First-principles data

Task: estimate the ωB97M-V//r²SCAN+rVV10 result for octafluorocyclobutane adsorbed on Ge(100)-(2×1), with one Cl on each dimer atom (coverage 0.78 per nm², intact) (remark: not checked against measurements).
Answer: adsorption energy (negative if bound) -0.25 eV

Q: What does RPBE-D3//r²SCAN+rVV10 give for SiHMe3 adsorbed on hydroxylated monoclinic HfO2(-111), with 2.3 terminal OH, 2.3 bridging OH and 2.3 H2O per nm² (coverage 0.76 per nm², intact) (remark: not checked against measurements)?
A: The adsorption energy (negative if bound) is -0.63 eV.

Task: estimate the rev-vdW-DF2 result for SiBr3I* on Si-terminated t-WSi2(112) (remark: this method missed its lab check; an adsorbate has partly split).
Answer: adsorption energy E_ads (negative = bound) -1.11 eV and formation energy with HBr(g), SiH4(g), HI(g) and H2(g) as reference species -4.02 eV

Task: estimate the RPBE-D3//r²SCAN+rVV10 result for NEtMe2 adsorbed on hydroxylated α-Al2O3(0001), with 15.3 bridging OH per nm² (coverage 0.73 per nm², intact) (remark: not checked against measurements).
Answer: adsorption energy (negative if bound) -0.74 eV

Task: estimate the optB88-vdW//rev-vdW-DF2 result for the HCl adsorbate on the Al termination of θ-CuAl2(001) with an existing oxygen adlayer of 13.7 atoms nm⁻² (1.46 nm² cell) (remark: the same calculation in rev-vdW-DF2 missed its lab check on clean surfaces; the surface itself rearranges; the layer rearranges into a lower form than its reference; an adsorbed state may be short-lived; the layer has a lower arrangement that the search missed; may include a further rebuilding of the surface).
Answer: adsorption energy E_ads (negative = bound) 0.17 eV

Task: estimate the r²SCAN+rVV10//rev-vdW-DF2 result for adsorbed atomic Cl on Ni/Si-terminated, (111)-oriented NiSi predosed with Si to a coverage of 13.0 × 10¹⁴ adatoms/cm² (1.16 nm² cell) (remark: the same calculation in rev-vdW-DF2 missed its lab check on clean surfaces).
Answer: adsorption energy E_ads (negative = bound) -3.67 eV and weakening of adsorption relative to the clean surface (positive if weaker) 0.31 eV

Q: What does rev-vdW-DF2//r²SCAN+rVV10 give for InEt3 adsorbed on hydroxylated wurtzite ZnO(0001), with 5.6 bridging OH per nm² (coverage 0.92 per nm², intact) (remark: not checked against measurements; the slab has an unscreened polarization field; at best metastable, as a reacted form is lower in r2SCAN+rVV10; a bond of the surface opens)?
A: The adsorption energy (negative if bound) is -1.38 eV.

Q: What does rev-vdW-DF2 give for octafluorocyclobutane adsorbed on bare C54-TiSi2(001) (coverage 0.64 per nm², intact) (remark: not checked against measurements; the thin slab distorts; the surface is metastable, as it has a lower form; at best metastable, as a reacted form is lower in r2SCAN+rVV10)?
A: The adsorption energy (negative if bound) is -0.37 eV.

Task: estimate the r²SCAN+rVV10 result for HF on non-crystalline SiO2 with 4.1 F per nm² (coverage 0.69 per nm², intact) (remark: not checked against measurements; one small patch, and a learned potential made the glass; the surface is metastable, as it has a lower form).
Answer: adsorption energy (negative if bound) -0.41 eV

Task: estimate the r²SCAN+rVV10 result for SiF4 on the bare NiAl(110) surface (coverage 1.08 per nm², intact) (remark: this method missed its lab check; partly dissociated, with a bond stretched by over 18%).
Answer: adsorption energy (negative if bound) -0.58 eV

Q: What does r²SCAN+rVV10 give for RuCpEt(CO)2 adsorbed on amorphous Si3N4 with 4.3 NH2 and 4.3 NH per nm² (coverage 0.86 per nm², intact) (remark: not checked against measurements; one small patch, and a learned potential made the glass; the surface is metastable, as it has a lower form; at best metastable, as a reacted form is lower in r2SCAN+rVV10)?
A: The adsorption energy (negative if bound) is -0.82 eV.

Q: What does rev-vdW-DF2 give for HBr on the bare tungsten (110) surface (coverage 0.88 per nm², intact) (remark: the same calculation in r2SCAN+rVV10 missed its lab check; at best metastable, as a reacted form is lower in r2SCAN+rVV10)?
A: The adsorption energy (negative if bound) is -0.43 eV.